Simulation summary

According to DFT (r2SCAN), BaHfV2O8 in P-3m1 has a bulk modulus B_0 of 76 GPa.

According to DFT (LDA), rock-salt InAs in Fm-3m has a ΔH_f of -0.08 eV per atom. In the lab, InAs (F-43m) shows a formation enthalpy of -58.6 kJ/mol (298 K).

At the DFT (r2SCAN) level, Hf3TiN2 in Amm2 (+1% biaxial strain in the (001) plane) shows an average volume per atom of 14.7 Å^3/atom.

According to DFT (r2SCAN), Sc4Te3Se in Cmmm, #65 (Imma ordered phase, 42% dissimilar pairs) has a ΔH_f of -1.41 eV per atom.

According to DFT (PBEsol), Zr2CoNiSi2 in C2/m, #12 (uniaxial [100] strain of +1.5%, laterally clamped) has an electronic DOS in a window of about ±0.2 eV centered on the Fermi energy of 0.582 states/eV per atom, an E_strain of 3.428 meV per atom and a uniaxial stress σ (positive in tension) of 4.866 GPa.

According to DFT (r2SCAN), Fe4PtPd3 in C2/m, #12 has an electronic DOS in a window of about ±0.2 eV centered on the Fermi energy of 0.585 states/eV per atom, a spin polarisation near the Fermi level of -54.71 % and a maximum local spin moment of 3.179 μ_B.

According to SevenNet-0 (machine-learned potential), TaRhCoCd in I-4m2, #119 (remark: doubtful: it relaxed to a cell whose proportions differ from the given one's by over 8%; without LO-TO splitting) has a top zone-centre optical mode of 167 cm^-1.

According to hybrid DFT (HSE06), Pd4Ge in P4/nbm (on the lattice of Au4Ge) (remark: doubtful) has an electronic DOS in a window of about ±0.2 eV centered on the Fermi energy of 0.295 states/eV per atom.